a shorted capacitor of polar (Pca21) Hf0.5Zr0.5O2 (001) between Mo(110) electrodes, 8 cation planes thick, ordered alloy, bcc Mo strained to fit the film, abrupt single-domain model, polarization counted from cubic fluorite, with 1/6 O added for each outermost cation at its top interface, at the bottom electrode; LDA on r2SCAN+rVV10 geometries (remark: the same calculation in r2SCAN+rVV10 missed its lab check; includes any change in the interface's bonding); n-type SBH difference between polarization states (away from minus toward the electrode): 0.11 eV